Simulation summary

Crystal; Symmetry; Case; Method; Formation energy per atom [eV/atom]
SnCl2F2; Immm; -; rev-vdW-DF2; -1.70
CuScO2 (copper scandium oxide); Pnnm; nonmagnetic calculation; r2SCAN meta-GGA; -2.36